DFT results

We ran rev-vdW-DF2 on the HI adsorbate on the silicon-terminated (111) face of NiSi<sub>2</sub> already covered by 15.6 additional silicon atoms per square nanometer (1.15 nm² surface supercell) (remark: an adsorbed state may be short-lived) and found that its d(I–H) in the adsorbate is 1.65 Å.